Simulation summary

crystal & symmetry & case & theory & remark & formation energy [eV] \\
\hline
RbAu$_{4}$In$_{6}$ & P$\bar{6}$m2, #187 & neutral In vacancy defect (11-fold site), relative to the pure elements, supercell of 33 atoms & optB88-vdW & doubtful: it includes the strain energy of another functional's geometry & 0.82 \\